Simulation summary

Compound	Case	Functional	Remark	Mean distance between beryllium and its coordinating neighbours [Å]	d_min of Be bonds [Å]	CN_eff(Be)	max. Be displacement from ideal site [Å]	Mean distance between strontium and its coordinating neighbours [Å]	d_min of Sr bonds [Å]
Be-doped rock-salt SrO (4 Be replacing Sr in 16 formula units)	one quasi-random cell, stress-free, space group P1	r2SCAN+rVV10	not checked against measurements	1.577	1.518	3	1.61	2.520	2.358